Calculated properties

* Hf₂RhCu₃Al₂ (P3m1): r2SCAN meta-GGA volume 15.4 Å³/atom